compound, space group, functional, remark, mixing energy relative to InP and InSb in the F-43m structure [meV/atom]
ordered InSb0.25P0.75, P-43m, DFT-HSE06, doubtful: it includes the strain energy of another functional's geometry, 44.36